TiZnNa<sub>2</sub>S<sub>4</sub> (space group #82), window: 150 450; DFT-HSE06 (remark: with a line 74% as strong at 164 cm⁻¹); HSE06 phonon frequency ω of the strongest Raman-active mode with 150 < ω < 450 cm⁻¹ 397 1/cm